| compound | symmetry | theory | remark | formation energy referenced to the C2/m phases of Sc2Mo2C3 and Sc2Mo2B3 [meV atom⁻¹] |
|---|---|---|---|---|
| B3C3Mo4Sc4 | P-1, No. 2 | optB86b-vdW | doubtful: it includes the strain energy of another functional's geometry | 9.699 |